DFT results

With PBE, we obtain for a (11-20) slab of rhombohedral ordered ZnSe0.4Te0.6 in R3m (8.5 Å thin film) an E_surf of 0.22 J/m2.